compound & symmetry & system & method & E$_{strain}$ [meV per atom] & average in-plane stress (tensile positive) [GPa] \\
\hline
MgNi$_2$O$_3$ (magnesium nickel oxide) & P$\bar{3}$m1, #164 & -3% biaxial strain in the (0001) plane & rigid-ion Morse (force field) & 21.08 & -12.71 \\
O3-NaScO$_2$ & R$\bar{3}$m, #166 & +4.5% biaxial strain in the (0001) plane & PBE & 42.34 & 11.90 \\